Computed values

- hydroxyl-covered monoclinic HfO<sub>2</sub>(-111) with OH densities of 2.3 nm⁻² (terminal) and 2.3 nm⁻² (bridging), O atom (in C9H17HfN2O3; bonded to 2 O) of the adsorbed product of the step O-Hf(C5H5)(NMe2)2* + O3 → O-Hf(C5H5)(NMe2)(NMeCH2-OOOH)* (earlier: HfCp(NMe2)3 binds at O-H and loses NMe2 as HNMe2), adsorbate coverage of 0.76 per nm²: PBEsol ΔSCF on r²SCAN+rVV10 geometries (remark: its lab check passed, but had no case like this; the product may have lower forms; less sure, as electrons probably drifted into a level that the hole pulls down) O 1s core-electron binding energy (CEBE) from the adsorbate-free substrate's vacuum level on a scale anchored to one measured line 539.88 eV, O 1s chemical shift referenced to the substrate's own O 1s line 4.54 eV
- OH/H-terminated Si(100)-(2×1) (one of each per dimer, all OH on the same side of the dimer row), O atom (in CH2O2; bonded to C, and to Si of the surface) of reacted HCOOH (inserted into a surface Si-Si bond), adsorbate coverage of 0.85 per nm²: HSE06 ΔSCF on r²SCAN+rVV10 geometries (remark: other products may be lower) O 1s core-electron binding energy (CEBE) from the adsorbate-free substrate's vacuum level on a scale anchored to one measured line 536.23 eV
- (101)-oriented α-cristobalite SiO<sub>2</sub> with a single-silanol surface concentration of 4.9 × 10¹⁴ cm⁻², surface O atom (bonded to Si, and to Si of the adsorbate; 0.1 Å above the adsorbate-free surface's top heavy atom) beside the adsorbed product of the step O-SiH2(NEt2)* + H → O-SiH(NEt2)* + H2 (earlier: SiH2(NEt2)2 binds at O-H and loses NEt2 as HNEt2), adsorbate coverage of 0.61 per nm²: r²SCAN ΔSCF on r²SCAN+rVV10 geometries (remark: its lab check passed, but had no case like this; the product may have lower forms) O 1s core-electron binding energy (CEBE) from the adsorbate-free substrate's vacuum level on a scale anchored to one measured line 537.79 eV, O 1s chemical shift referenced to the substrate's own O 1s line -0.18 eV, initial-state contribution to the substrate-referenced oxygen 1s binding-energy shift 0.04 eV, O 1s core-level shift from the substrate line (final-state part only) -0.22 eV
- a-InGaZnO<sub>4</sub> (6.9 OH/nm²), surface O atom (bonded to 2 Zn, and to Al of the adsorbate; 0.2 Å below the adsorbate-free surface's top heavy atom) beside the adsorbed product of the step O-AlCl2* + H2O → O-AlCl(OH)* + HCl (earlier: AlCl3 monomer binds at O-H and loses Cl as HCl), adsorbate coverage of 0.86 per nm²: r²SCAN ΔSCF on r²SCAN+rVV10 geometries (remark: its lab check passed, but had no case like this; one small patch, and a learned potential made the glass; the surface is metastable, as it has a lower form; the product may have lower forms) O 1s core-electron binding energy (CEBE) from the adsorbate-free substrate's vacuum level on a scale anchored to one measured line 534.78 eV, O 1s chemical shift referenced to the substrate's own O 1s line 0.24 eV, initial-state contribution to the substrate-referenced oxygen 1s binding-energy shift -0.51 eV, O 1s core-level shift from the substrate line (final-state part only) 0.75 eV
- gaseous tris(acetylacetonato)aluminium (Al(acac)3), O atom (bonded to C and Al; one of 6 alike), one molecule in free space: RPBE ΔSCF on r²SCAN+rVV10 geometries (remark: its lab check passed, but lacked some of these elements) O 1s binding energy (referenced to the vacuum level, calibrated to one measured line) 536.69 eV, O 1s CLS relative to O coordinated to 2 H in an isolated H<sub>2</sub>O molecule -3.21 eV
- clean (100) surface of MgO, surface O atom (bonded to 4 Mg, and to Si of the adsorbate; 0.5 Å above the adsorbate-free surface's top heavy atom) beside intact adsorbed SiCl4, adsorbate coverage of 0.71 per nm²: r²SCAN ΔSCF on r²SCAN+rVV10 geometries (remark: its lab check passed, but had no case like this; a bond of the surface opens) O 1s core-electron binding energy (CEBE) from the adsorbate-free substrate's vacuum level on a scale anchored to one measured line 536.07 eV, O 1s chemical shift referenced to the substrate's own O 1s line 2.20 eV, initial-state contribution to the substrate-referenced oxygen 1s binding-energy shift 2.21 eV, O 1s core-level shift from the substrate line (final-state part only) -0.01 eV
- Ir(111), with a quarter layer of O in fcc hollows (2×2), surface O atom (bonded to Ir, and to C of the adsorbate; 0.9 Å above the adsorbate-free surface's top heavy atom) beside intact adsorbed CF, coverage 0.98 per nm²: RPBE ΔSCF on r²SCAN+rVV10 geometries (remark: its lab check passed, but had no case like this; at best metastable, as a reacted form is lower; a bond of the surface opens) binding energy of the O 1s photoemission line (zero at the Fermi level, calibrated using one measured line) 531.04 eV
- hydroxylated (0001) slab of wurtzite ZnO (bridging OH: 5.6 nm⁻²), surface O atom (bonded to H and 2 Zn; accepting an H bond from O, donating an H bond to O; 0.3 Å above the adsorbate-free surface's top heavy atom) beside reacted acetic acid (split into C2H3O2 (on Zn) and H (on O)), adsorbate coverage of 0.92 per nm²: HSE06 ΔSCF on r²SCAN+rVV10 geometries (remark: the slab has an unscreened polarization field; the slab's own field lowers the top's lines by roughly 0.2 eV against the substrate's; other products may be lower) O 1s core-electron binding energy (CEBE) from the adsorbate-free substrate's vacuum level on a scale anchored to one measured line 534.17 eV, O 1s chemical shift referenced to the substrate's own O 1s line 1.05 eV
- hydroxylated monoclinic ZrO2(-111), with 4.5 bridging OH per nm², surface O atom (bonded to H and Zr; accepting an H bond from O; 0.4 Å above the adsorbate-free surface's top heavy atom) beside intact adsorbed SiMe3(NMe2), coverage 0.75 per nm²: HSE06 ΔSCF on r²SCAN+rVV10 geometries (remark: its lab check passed, but had no case like this; a bond of the surface opens) O 1s core-electron binding energy (CEBE) from the adsorbate-free substrate's vacuum level on a scale anchored to one measured line 535.30 eV, O 1s chemical shift referenced to the substrate's own O 1s line 0.67 eV
- Mo(110)-(2×1) with 0.5 ML of O in threefold hollow sites, surface O atom (bonded to 3 Mo, and to Si of the adsorbate; 0.1 Å above the adsorbate-free surface's top heavy atom) beside intact adsorbed SiMe2(NMe2)2, adsorbate coverage of 0.89 per nm²: RPBE ΔSCF on r²SCAN+rVV10 geometries (remark: its lab check passed, but had no case like this) binding energy of the O 1s photoemission line (zero at the Fermi level, calibrated using one measured line) 530.90 eV
- m-phase HfO<sub>2</sub>(010) film between TiN(001) contacts with 3.7 added oxygen atoms per square nanometer, O atom (bonded to 3 Hf at 2.00 to 2.18 Å; 4.3 Å into the monoclinic HfO2(010) from the electrode's outer plane) in a stack: LAK ΔSCF on r²SCAN geometries (remark: atoms' shifts narrowly missed their lab check; one small model of the interface; the oxide's binding energies are probably too high) oxygen 1s photoelectron binding energy E<sub>b</sub> below the Fermi level, calibrated to one experimental reference line 530.58 eV
- amorphous Al<sub>2</sub>O<sub>3</sub> layer between (001)-oriented TiN electrodes with an additional 5.2 oxygen atoms per square nanometre, O atom (bonded to 5 Ti at 2.06 to 2.27 Å; 0.1 Å from the defect's centre; in the electrode's outer plane) at an N vacancy (in the electrode's outer plane) in a stack: r²SCAN ΔSCF (remark: atoms' shifts narrowly missed their lab check; one small model of the interface; the stack has a lower, rebuilt form; includes a wider rearrangement of the stack; atoms move off their sites; the oxide's binding energies are probably too high) oxygen 1s photoelectron binding energy E<sub>b</sub> below the Fermi level, calibrated to one experimental reference line 530.62 eV
- bare W(110) slab, O atom (in C8H10O2Ru; bonded to C, and to 2 W of the surface) of the adsorbed product of the step Ru(dmbd)(CO)3 → Ru(dmbd)(CO)2* + CO* (dmbd = 2,3-dimethylbutadiene), adsorbate coverage of 0.88 per nm²: RPBE ΔSCF on r²SCAN+rVV10 geometries (remark: its lab check passed, but had no case like this; the product may have lower forms) binding energy of the O 1s photoemission line (zero at the Fermi level, calibrated using one measured line) 531.49 eV
- a-Al<sub>2</sub>O<sub>3</sub> (7.2 OH/nm²), surface O atom (bonded to H and Al, and to Hf of the adsorbate; 0.1 Å below the adsorbate-free surface's top heavy atom) beside the adsorbed product of the step O-H* + HfCl4 → O-HfCl3* + HCl, adsorbate coverage of 0.90 per nm²: PBEsol ΔSCF on r²SCAN+rVV10 geometries (remark: its lab check passed, but had no case like this; one small patch, and a learned potential made the glass; the surface is metastable, as it has a lower form; the product may have lower forms) O 1s core-electron binding energy (CEBE) from the adsorbate-free substrate's vacuum level on a scale anchored to one measured line 538.00 eV, O 1s chemical shift referenced to the substrate's own O 1s line 1.95 eV
- (2×2)-O/Ru(0001) (0.25 ML, hcp hollow), surface O atom (bonded to Ru, and to 2 Si of the adsorbate; 1.1 Å above the adsorbate-free surface's top heavy atom) beside reacted Si2H6 (split into 2 × SiH2 (on O and Ru) and 2 × H (on Ru)), adsorbate coverage of 0.99 per nm²: PBEsol ΔSCF on r²SCAN+rVV10 geometries (remark: its lab check passed, but had no case like this; other products may be lower) binding energy of the O 1s photoemission line (zero at the Fermi level, calibrated using one measured line) 531.23 eV
- bare RuAl(110), O atom (in C6H15O3Si; bonded to C and Si, and to Ru of the surface) of reacted Si(OEt)4 (split into C6H15O3Si (on Al and Ru) and C2H5O (on Al and Ru)), coverage 1.00 per nm²: r²SCAN ΔSCF on r²SCAN+rVV10 geometries (remark: its lab check passed, but had no case like this; other products may be lower) binding energy of the O 1s photoemission line (zero at the Fermi level, calibrated using one measured line) 532.20 eV
- amorphous Al<sub>2</sub>O<sub>3</sub> layer between (001)-oriented TaN electrodes with an additional 4.8 oxygen atoms per square nanometre, O atom (bonded to 2 Al at 1.72 to 1.74 Å with an angle of 123°; 4.3 Å into the amorphous Al2O3 from the electrode's outer plane) in a stack: LAK ΔSCF on r²SCAN geometries (remark: atoms' shifts narrowly missed their lab check; one small model of the interface; the stack has a lower, rebuilt form; the oxide's binding energies are probably too high) oxygen 1s photoelectron binding energy E<sub>b</sub> below the Fermi level, calibrated to one experimental reference line 530.85 eV
- amorphous Al<sub>2</sub>O<sub>3</sub> with an amorphous ZrO<sub>2</sub> overlayer, mean line of the regular O atoms inside the amorphous ZrO2 in a stack: r²SCAN ΔSCF on HSE06 geometries (remark: one small model of the interface) O 1s core-level binding energy referenced to the a-ZrO<sub>2</sub> VBM (calibrated against one experimental line) 527.95 eV
- bare rutile TiO2(110): PBEsol ΔSCF on r²SCAN+rVV10 geometries E<sub>B</sub>(O 1s) (interior site ~4 Å deep, E<sub>vac</sub> = 0, calibrated to one experimental line) 536.12 eV
- Mo(110)–amorphous Al<sub>2</sub>O<sub>3</sub>–Mo(110) junction with O added at an areal density of 6.2 nm⁻², O atom (bonded to 2 Al at 1.70 to 1.85 Å and 1 Mg at 1.98 Å; bonded to the added Mg; 3.3 Å into the amorphous Al2O3 from the electrode's outer plane) at Mg on Al's site (2.5 Å into the amorphous Al2O3 from the electrode's outer plane) in a stack: PBEsol ΔSCF on r²SCAN geometries (remark: atoms' shifts narrowly missed their lab check; one small model of the interface; the stack has a lower, rebuilt form; the oxide's binding energies are probably too high) oxygen 1s photoelectron binding energy E<sub>b</sub> below the Fermi level, calibrated to one experimental reference line 530.63 eV
- bare Rh(111), O atom (bonded to C, and to Rh of the surface; accepting an H bond from O) of intact adsorbed acetylacetone (enol), coverage 1.01 per nm²: r²SCAN ΔSCF on r²SCAN+rVV10 geometries (remark: its lab check passed, but had no case like this) binding energy of the O 1s photoemission line (zero at the Fermi level, calibrated using one measured line) 530.34 eV